Simulation summary

iridium platinum nickel silicide IrPtNi6Si8 (Pm, monoclinic)
functional: r2SCAN meta-GGA
density of states within about 0.4 eV of the Fermi level: 0.260 states/eV per atom

Ge2CO6 (C2, monoclinic), in the unit cell of Si2CO6
functional: HSEsol
computed smallest direct gap: 5.944 eV

H2CoO2 (P-3m1, trigonal), -0.8% equibiaxial strain in (0001)
functional: r2SCAN+rVV10
spin polarisation near the Fermi level: -100 %
largest spin moment on one atom: 2.704 μB
energy relative to the unstrained cell: 0.420 meV/atom
mean in-plane stress, positive in tension: -1.413 GPa

ZrTi2N3 (P-3m1), -1.5% biaxial strain in the (10-10) plane
functional: DFT (PBEsol)
computed band gap: 0.0 eV